compound  space group  system  method  remark  magnetic moment per atom [μB per atom]
Fe2Co  P-6m2  (11-20) slab, film thickness 4.9 Å  r2SCAN  doubtful  2.62
PuBi  Fm-3m  -  WC  not the ground state  2.54
Mn2AlSi  -  (100) surface slab, ca. 8 Å thick, in the ordered crystal's own setting, outermost Al sites occupied by Ga  HSE06  -  1.56
FeCo5  P-3m1  (10-10) slab, film thickness 6.8 Å  PBEsol  doubtful: the cells may differ in a second way, such as a distortion that only some of them made, so their differences needn't come from the stated change  1.78
MnFeSi2  P2_1  (100) slab, film thickness 8.9 Å  HSE06  -  1.18
Fe2ZnAl  I-4m2  -  r2SCAN  -  1.25
Fe2TlSe2  I4/mmm  -  HSE12s  -  1.40
YFeGe  I4/mmm  (100) slab, film thickness 4.0 Å  HSE06  -  0.81
ScZr8  -  (10-10) surface slab, t_film ≈ 7 Å, surface ∥ parent {11-20}_hex, Ti replacing the outermost Zr  HSE06  -  1.19
Mn3FePdNi5  Pmm2  -  LDA  -  1.39
CoPt  -  (10-10) surface slab, ~9 Å thick  HSE03  -  1.21
FeNi2  -  (001) film, about 9 Å thick, with Co for the outermost Fe  HSE06  -  1.42
MnPd4  I4/m  -  PBEsol+SOC  not the ground state  0.96
Fe7Ni2  -  (0001) film, about 7 Å thick ({111} on the underlying cubic axes), with Ru for the outermost Fe  PBEsol  -  1.51
Fe2P2O7  -  (010) surface slab, approximately 12 Å thick, with Sn on the outermost Fe sites  WC  -  0.48
FeIr2Rh  I-4m2  -  r2SCAN  -  0.91
CrCoP  Pnma  (001) slab, film thickness 6.6 Å  vdW-DF-C09  -  0.60
CoC4N2H4Cl2  Cmmm  nanosheet, layer count 2  rVV10  -  0.08
CoRhNi2Cu3  P2_1/m  -  PBEsol  -  0.47
UAsTe  P4/nmm  (100) surface, 4.1 Å film  r2SCAN  doubtful: the cell isn't fully relaxed  0.88
CaLaCo4P4  P4/mmm  (101) slab, film thickness 10.6 Å  r2SCAN  -  0.16
CsNiI3  P6_3/mmc  (10-10) slab, film thickness 20.5 Å  r2SCAN  not the ground state  0.40
MgIrCoAl  F-43m  (110) surface, 4.2 Å film  PBEsol  -  0.43
CrAl  -  (110) film, about 11 Å thick, with Ga for the outermost Al  PBEsol  doubtful  0.23